Calculated properties

At the PBEsol level, the (110) surface of zinc-blende BP (F-43m) (4.8 Å film) shows a surface energy σ of 2.22 J m⁻².